Within DD-RSH-CAM, substitutional silver on the germanium site in quartz-type germania is found to have a closest silver–oxygen distance, charge state +1 of 1.97 Å, a displacement of Ag from the lattice site in charge state +1 of 1.61 Å, a closest silver–oxygen distance, charge state 0 of 1.94 Å, a displacement of Ag from the lattice site in charge state 0 of 1.03 Å, a closest silver–oxygen distance, charge state -1 of 1.98 Å and a displacement of Ag from the lattice site in charge state -1 of 0.61 Å.

Within HSE06, substitutional silver on the hafnium site in tetragonal hafnium silicate (HfSiO4) in I41/amd is found to have a closest silver–oxygen distance, charge state -2 of 2.16 Å, a displacement of Ag from the lattice site in charge state -2 of 0.00 Å, a closest silver–oxygen distance, charge state -3 of 2.27 Å and a displacement of Ag from the lattice site in charge state -3 of 0.00 Å.

Ag on Nb's site in B-Nb2O5 in C2/c was studied in HSE06, where its closest silver–oxygen distance, charge state -3 equals 2.05 Å, its displacement of Ag from the lattice site in charge state -3 equals 0.11 Å, its closest silver–oxygen distance, charge state -4 equals 2.21 Å and its displacement of Ag from the lattice site in charge state -4 equals 0.09 Å.